the gas-phase reaction NiCl2(C2H4) → NiCl2 + C2H4 was studied in PBE0-D3(BJ), where its length of the Ni-C bond to the dissociating ligand before dissociation equals 2.302 Å, its overall Wiberg-Mayer bond order between the leaving ligand and the rest of the complex equals 0.38, its total Bader charge of the departing ligand in the reactant complex equals 0.15 e and its De (frozen fragment geometries) equals 80 kJ mol⁻¹.
Within PBE0-D3(BJ), the gas-phase reaction Ni(CO)3(SMe2) → Ni(CO)2(SMe2) + CO is found to have a length of the Ni-C bond to the dissociating ligand before dissociation of 1.782 Å, an overall Wiberg-Mayer bond order between the leaving ligand and the rest of the complex of 0.69, a relaxed force constant of the bond that breaks of 248 N/m, a total Bader charge of the departing ligand in the reactant complex of -0.19 e and a De (frozen fragment geometries) of 183 kJ mol⁻¹.
Within PBE0-D3(BJ), the gas-phase reaction Ni(CO)3(CNMe) → Ni(CO)3 + CNMe (CNMe: methyl isocyanide) is found to have a length of the Ni-C bond to the dissociating ligand before dissociation of 1.855 Å, an overall Wiberg-Mayer bond order between the leaving ligand and the rest of the complex of 0.46, a relaxed force constant of the bond that breaks of 187 N/m, a total Bader charge of the departing ligand in the reactant complex of 0.01 e and a De (frozen fragment geometries) of 170 kJ mol⁻¹.
Within PBE0-D3(BJ), the gas-phase reaction Ni(C5Me5)2 → Ni(C5Me5) + C5Me5 is found to have a length of the Ni-C bond to the dissociating ligand before dissociation of 2.169 Å, an overall Wiberg-Mayer bond order between the leaving ligand and the rest of the complex of 0.85, a total Bader charge of the departing ligand in the reactant complex of -0.40 e and a De (frozen fragment geometries) of 401 kJ mol⁻¹.